First-principles data

SiO2 in P6322 (-2.4% uniaxial strain along [0001], other dimensions held) was studied in DFT-PBEsol, where its me* equals 0.57 m_0. In experiments on SiO2 (amorphous), the electron mass is 0.5 m_e (film, tunnelling effective mass, thermally grown thin oxide, Fowler-Nordheim tunnelling).

Within DFT-HSE06, Co4Si in #87 (spins antiparallel between neighbouring (001) planes) is found to have a calculated bandgap of 0.00 eV.